Calculated properties

Compound & Symmetry & Case & Method & Result & lab value \\
\hline
AlBAs2 & R3m & -0.8% biaxial strain in the (0001) plane & GGA-PBEsol & lattice parameter a 3.649 Å; length of lattice vector c 18.66 Å; calculated density 4.343 g/cm^3; mean distance to the closest neighbouring atom 2.174 Å; min. As–1NN distance 2.072 Å; maximum first-shell As–neighbour separation r$_{max}$ 2.464 Å & - \\
L11 PtCu & R$\bar{3}$m & +2% equibiaxial strain in (0001) & GGA-PBEsol & lattice parameter a 2.759 Å; length of lattice vector c 12.48 Å; calculated density 15.66 g/cm^3; mean distance to the closest neighbouring atom 2.620 Å; min. Cu–1NN distance 2.620 Å; maximum first-shell Cu–neighbour separation r$_{max}$ 2.759 Å & unstrained PtCu (L1_1 (rhombohedral, ordered), R-3m): a = 2.7, c = 12.9 Å; unstrained PtCu (rhombohedral mineral, R-3m): density = 15.63 g/cm³ (calculated from X-ray cell) \\